According to r2SCAN, Cd1 Gd1 Ge2 Pt1 (I-4m2) (remark: without LO-TO splitting) has a highest zone-center phonon of 274 cm-1.
At the r2SCAN level, In2GaN3 (P-3m1) (remark: without LO-TO splitting) shows a highest zone-center phonon of 585 cm-1.
According to SG4, As3 B4 Ga1 P1 Sb1 (P1) (-2.4% uniaxial strain along [100]) has a calculated band gap of 0.58 eV.
At the PBEsol level, K2 Na1 P1 (F-43m) (remark: without LO-TO splitting) shows a highest zone-center phonon of 166 cm-1.
According to r2SCAN, Ge2 Pb3 Se2 Te3 (Imm2) (on the lattice of Pb3Sn2Se2Te3) has a lowest optical phonon at the zone centre (negative if imaginary) of -120.4 cm⁻¹.
At the HSE06 level, hcp iridium (P63/mmc) shows a density of states within about 0.2 eV of the Fermi level of 0.919 states/eV per atom and a mean Fermi velocity of 6.764 10⁵ m/s.
At the PET-OMat-S (machine-learned potential) level, Fe3 In4 Ru1 Sc4 (Imm2) shows a formation energy of -0.18 eV/atom.
According to r2SCAN+rVV10, Fe1 Ni7 (Fm-3m) has a magnetic moment of 1.02 μB/atom.